Computed values

Calculations on a surface Ga atom (bonded to 3 O, and to Cl of the adsorbate; level with the adsorbate-free surface's top heavy atom) beside reacted BCl3 (split into BCl2 (on Ga and O) and Cl (on Ga)) on clean (010) surface of β-Ga2O3 (0.73 nm⁻² coverage) with r2SCAN ΔSCF on r2SCAN+rVV10 geometries (remark: its lab check passed, but had no case like this; the surface is metastable, as it has a lower form; other products may be lower) yield a ΔBE(Ga 2p3/2) vs. the substrate peak of 1.07 eV, a ΔBE_initial(Ga 2p3/2) vs. substrate peak of 1.12 eV and a final-state contribution to the Ga 2p3/2 core-level shift relative to the substrate peak of -0.05 eV.
Calculations on a surface Ga atom (bonded to 3 N, and to Cl of the adsorbate; 0.1 Å below the adsorbate-free surface's top heavy atom; one of 2 alike) beside reacted Si2Cl6 (split into Cl4Si2 (on Ga and N) and 2 × Cl (on Ga)) on bare GaN(10-10) (coverage 1.01 per nm²) with PBEsol ΔSCF on r2SCAN+rVV10 geometries (remark: its lab check passed, but had no case like this; other products may be lower) yield a ΔBE(Ga 2p3/2) vs. the substrate peak of 1.13 eV.
Calculations on a surface Ga atom (bonded to 3 As, and to F of the adsorbate; 0.4 Å below the adsorbate-free surface's top heavy atom) beside reacted XeF2 (split into Xe (with no bond to the surface), F (on Ga) and F (on As)) on clean (110)-oriented In0.5Ga0.5As surface (0.69 nm⁻² coverage) with r2SCAN ΔSCF on r2SCAN+rVV10 geometries (remark: its lab check passed, but had no case like this; the alloy is an ordered stand-in; other products may be lower) yield a ΔBE(Ga 2p3/2) vs. the substrate peak of -0.13 eV, a ΔBE_initial(Ga 2p3/2) vs. substrate peak of -0.65 eV and a final-state contribution to the Ga 2p3/2 core-level shift relative to the substrate peak of 0.52 eV.